Calculated properties

| Compound | Symmetry | System | Method | Remark | Result |
|---|---|---|---|---|---|
| 4H-silicon carbide | - | phosphorus–beryllium complex (P_{Si}–Be_{Si}), 4H polytype, charge -1, on the Si site with 4 C at 1.88 to 1.89 Å and the Si site with 4 C at 1.89 to 1.90 Å, atom: C with 1 P at 1.76 Å, 2 Si at 1.87 Å and 1 Be at 1.97 Å, 1.8 Å from the defect | r2SCAN ΔSCF | such values missed their lab check | C 1s BE shift referenced to the same crystallographic site in the pristine host -0.52 eV; C 1s core-level binding energy shift relative to the average over C sites in the perfect crystal -0.55 eV; initial-state contribution to the C 1s core-level shift relative to the same site in the perfect crystal -0.48 eV; final-state contribution to the C 1s core-level shift relative to the same site in the perfect crystal -0.04 eV |
| zinc-blende gallium arsenide | F-43m, no. 216 | gallium–boron complex (Ga_{As}–B_{Ga}), charge -1, spin 1/2, about Cs symmetry, nucleus: As with 4 Ga at 2.45 to 2.46 Å, 4.1 Å from the atom with the most spin, mean of 2 alike | PBEsol on HSE06 geometries | rough, as it's sensitive to the k-mesh | eQV_zz/h at the ⁷⁵As nucleus -13.9 MHz |
| a Si vacancy near the interface of nitrided SiO2 on the polar faces of 4H-SiC | - | 5.8 Å into the 4H-SiC from interface 1, the Si face, (0001), of 4H-SiC against nitrided SiO2, at a site bonded to 4 C | HSE06 | one site in one model; this method missed its lab check | optical transition level for charge -1 → -2 above E_V of 4H-SiC 2.72 eV; E_rel (q: -1 → -2, after the vertical transition) 0.42 eV; optical transition level for charge -2 → -1 above E_V of 4H-SiC 1.95 eV; E_rel (q: -2 → -1, after the vertical transition) 0.35 eV; mass-weighted displacement ΔQ between charge states -1 and -2 1.0 amu^½ Å |
| amorphous Si3N4 with 4.3 NH2 and 4.3 NH per nm² | - | band of the C-H stretch of CH3 bonded to N (the 2nd highest in wavenumber of 3 such; one mode per cell) at the reacting site after the step N-H* + Hf(NMe2)4 → N-Hf(NMe2)3* + HNMe2, 1.2 nm² cell | rev-vdW-DF2 | such values missed their lab check in r2SCAN+rVV10; one small patch, and a learned potential made the glass; the product may have lower forms | wave number (harmonic) 2917 cm-1 |
| nitrogen substituting for oxygen together with added fluorine near the amorphous SiO2/amorphous InGaZnO4 interface | - | 3.0 angstroms inside the InGaZnO4 (amorphous) from interface 1 | r²SCAN | one site in one model; includes a wider rearrangement of the stack; an unsure charge correction; its depth differs with its charge; not checked against measurements | fluorine binding energy (positive when bound, relative to the free atom) for E_F at the bottom of the conduction band of amorphous InGaZnO4 3.87 eV |
| gas-phase dissociative electron attachment e⁻ + SiCl2(NHtBu) → SiCl(NHtBu) + Cl⁻ | - | - | CCSD(T)//ωB97X-D3(BJ) | not checked against measurements | thermochemical threshold at 0 K -0.90 eV |
| SiO2(101) (α-cristobalite, 4.9 single silanols/nm²) | - | band of the skeletal bend at N bonded to two C and Sn (mixed with the Sn-N stretch of N bonded to two C and Sn; skeletal bend at Sn bonded to three N and O; one mode per cell) at the reacting site after the step O-SiMe3* + Sn(NMe2)4 → O-Sn(NMe2)3* + SiMe3(NMe2) (earlier: SiMe3(NMe2) binds at O-H and loses NMe2 as HNMe2), in-plane cell area of 1.6 nm² | r2SCAN+rVV10 | such values missed their lab check in r2SCAN+rVV10; the product may have lower forms | wave number (harmonic) 320 cm-1; harmonic frequency of the deuterated isotopologue (D replacing H) 284 cm-1 |
| A-type lanthanum oxide | - | vacancy–yttrium complex (V_{O}–Y_{La}), charge -1, spin 1/2, on the O site with 6 La at a mean 2.73 Å, about C1 symmetry, nucleus: Y with 6 O at 2.22 to 3.05 Å, part of the defect, 5.19 Å from the atom with the most spin | DD-PBE0 on HSE06 geometries | this charge is never the stable one; the defect's images may have set the spin's place | ∫(ρ↑ − ρ↓) dV over the atom's Voronoi cell 0.077 electrons |
| m-hafnium oxide | - | fluorine–sulfur complex (F_{i}–S_{O}), minimum-energy configuration at every charge state | HSE06 | not checked against measurements | hydrostatic strain-induced shift in formation energy for charge state q = +1 at ΔV/V = -1.5%, with E_F at the valence band maximum 292 meV; hydrostatic strain-induced shift in formation energy for charge state q = +1 at ΔV/V = +1.5%, with E_F at the valence band maximum -269 meV; change in defect formation energy at -2% biaxial strain in the (001) plane for charge state +1, with the Fermi level at the VBM 129 meV; strain-induced shift in formation energy for charge state q = +1 with E_F at the valence band maximum, uniaxial stress along [100], ε = -1% 72 meV; strain-induced shift in formation energy for charge state q = +1 with E_F at the valence band maximum, uniaxial stress along [100], ε = +1% -66 meV |
| MoN (molybdenum mononitride) | Pnma, no. 62 | interstitial argon atom, kick-out configuration with Ar on the N site, P_Ar = 1 bar, in the absence of compound formation | r2SCAN+rVV10 on rescaled r2SCAN geometries | not checked against measurements; the defect's cell may have distorted, which slightly raises its energy; the small cell strains the interstitial, raising its energy | log₁₀ c_eq (dissolved Ar atoms per host atom, T = 100 °C) -178.6; log₁₀ c_eq (dissolved Ar atoms per host atom, T = 400 °C) -102.1; log₁₀ c_eq (dissolved Ar atoms per host atom, T = 800 °C) -66.7 |
| C/Mo(211) (single adatom) | - | - | r2SCAN+rVV10 | this method missed its lab check on barriers; the slab's magnetism may be an artefact | minimum activation energy for surface diffusion by hopping 1.020 eV; activation energy for adatom hopping in the second easiest direction 1.024 eV |
| amorphous mixed oxide of indium, gallium and zinc in the atomic proportions 1:2:1 | - | O atom (bonded to 1 In, 1 Ga and 2 Zn; 2.85 Å from the defect) at interstitial H (charge +1; as a hydroxyl; nearest metals Ga at 2.4 Å, Zn at 2.6 Å, Ga at 2.7 Å, Ga at 3.3 Å and In at 3.4 Å) | LAK on r2SCAN geometries | such values missed their lab check; a learned potential made the glass | C_Q(¹⁷O) 2.78 MHz |